Computed values

Within DFT (r2SCAN), Nb4ZnLi2O12 (space group P1) is found to have a volume of 11.4 Å³ per atom.
Within hybrid DFT (HSE06), In3ScS6 (space group R3) is found to have a complexity factor of the holes in HSE06 of 3.4, a hole mass in HSE06, in the lightest direction of 1.22 mₑ, a hole mass in HSE06, in the heaviest direction of 1.23 mₑ, a least vertical distance from the holes' band to the next, near its edge, in HSE06 of 0.04 eV, an assured complexity factor of the holes in HSE06 of 3.4 and an assured density-of-states mass of the holes in HSE06 of 2.75 mₑ.
Within DFT (r2SCAN), RuSb3O7 (space group C2) is found to have a formation energy of -1.20 eV per atom.
BiBa3N (space group P63/mmc) was studied in DFT (r2SCAN), where its field gradient Vzz at N equals -0.74 10²¹ V/m², its asymmetry η of the gradient at N equals 0.00 and its quadrupole coupling of ¹⁴N equals 0.365 MHz.
ordered Mg0.5Hg0.25Cd0.25S (space group I-42m) (temperature: 300, mass of: S, mass: 79.0) was studied in Boltzmann equation in r2SCAN+rVV10, with S's mass set to 79, where its share of the lattice thermal conductivity that is tunnelling between modes at 300 K by the Boltzmann equation in r2SCAN, with one element's mass changed equals 4.67 %, its share of the heat-carrying phonons' scattering that is by four-phonon collisions at 300 K by the Boltzmann equation in r2SCAN, with one element's mass changed equals 25.3 %, its free path beyond which half of the heat is carried at 300 K by the Boltzmann equation in r2SCAN, with one element's mass changed equals 16.3 nm, its lattice thermal conductivity along a at 300 K by the Boltzmann equation in r2SCAN, with one element's mass changed equals 2.89 W/(m K), its lattice thermal conductivity along b at 300 K by the Boltzmann equation in r2SCAN, with one element's mass changed equals 2.89 W/(m K) and its lattice thermal conductivity along c at 300 K by the Boltzmann equation in r2SCAN, with one element's mass changed equals 1.60 W/(m K).
Hf2GeC MAX phase was studied in DFT (r2SCAN), where its density equals 11.60 g/cm³, its energy above competing phases equals 24 meV/atom, its cohesive energy equals 6.99 eV/atom and its states at Fermi level equals 0.35 per eV per atom.
Within DD-r2SCANH with spin-orbit coupling, Ag3BO3 (space group R-3c) is found to have an excess of the least direct gap over the band gap by DD-r2SCANH of 0.13 eV.
Within DFT (r2SCAN), Ag2HgSiS4 (space group Pmn21) is found to have an electron-phonon coupling λ with 0.1 holes per atom in r2SCAN of 0.61, a logarithmic mean energy of the phonons that couple with 0.1 holes per atom in r2SCAN of 5.9 meV, a superconducting temperature by anisotropic theory with 0.1 holes per atom in r2SCAN of 1.4 K and a superconducting temperature with 0.1 holes per atom in r2SCAN of 1.3 K.
Within r2SCAN+rVV10, CuInSiS4 (space group I-4) is found to have a lattice thermal conductivity in its best direction at 300 K by the Boltzmann equation in r2SCAN of 9.78 W/(m K).
Hf3LiSe6 (space group P-3m1) was studied in r2SCAN+rVV10, where its plasma frequency along b equals 3.30 eV, its plasma frequency along c equals 0.31 eV and its highest plasma frequency of any direction equals 3.30 eV.
Within DFT (r2SCAN), the (10-17) face of InNaCl3 (space group R3) (remark: perhaps lowered by a distortion) is found to have a surface energy of 0.14 J/m².
Within DD-r2SCANH with spin-orbit coupling, Lu2O2(O2) (space group C2/m) is found to have an excess of the least direct gap over the band gap by DD-r2SCANH of 0.06 eV.
Within Boltzmann equation in r2SCAN+U, with Mg's mass set to 300, Cu3MgFe2O8 (space group C2/m) (temperature: 300, grain: 20, mass of: Mg, mass: 300.0) is found to have a mean width of the phonons, as a share of their frequency, at 300 K by the Boltzmann equation in r2SCAN+U, with one element's mass changed of 1.26 %, a share of the lattice thermal conductivity that is tunnelling between modes at 300 K by the Boltzmann equation in r2SCAN+U, with one element's mass changed of 2.88 %, a share of the heat-carrying phonons' scattering that is by four-phonon collisions at 300 K by the Boltzmann equation in r2SCAN+U, with one element's mass changed of 3.4 % and a free path beyond which half of the heat is carried at 300 K by the Boltzmann equation in r2SCAN+U, with one element's mass changed of 97.9 nm.
Within DFT (PBEsol), Zn5Nd6 (space group I4/mmm) (wavelength: 633, thickness: 10) is found to have a yellowness b* of 0.0, a chroma C* of 0.0, a share of sunlight that a flat surface absorbs of 38 %, a transmittance of daylight through a film 10 nm thick of 21 %, a width of the hyperbolic range of photon energy of 0.00 eV and a contrast of the reflectance between polarisations at 633 nm of 0 points.
Within hybrid DFT (HSE06), NbErSr2O6 (space group P21/c) (remark: 4f levels left out) is found to have a calculated band gap of 4.89 eV.
InCd2AgS4 (space group Pmn21) (temperature: 600, bands: hse06, carriers: holes, doping: 19) was studied in strained cells' levels (r2SCAN, without spin-orbit coupling), where its holes' deformation potential equals 2.2 eV.